r2SCAN, for its lowest face predicts that trigonal CuSc₇Zr₈N₁₆ in P3̄m1 has a surface energy of 1.42 J/m² and a work function of 4.52 eV.

r2SCAN, for its lowest face predicts that monoclinic CsLa₁₂Zn₆Ge₅AsO₁₃ in P2₁/m has a surface energy of 0.36 J/m² and a work function of 1.67 eV.

r2SCAN+rVV10, for its lowest face gives orthorhombic Ca₇AgCu₆O₁₂Cl₄ in Amm2 a surface energy of 0.25 J/m² and a work function of 6.17 eV.

r2SCAN, for its lowest face gives orthorhombic TaVB₂ in Cmcm a surface energy of 3.55 J/m² and a work function of 4.68 eV.

r2SCAN, for its lowest face gives trigonal TlAsTeO₆ in P3̄1c a surface energy of 0.18 J/m² and an ionisation energy of the face of 6.51 eV.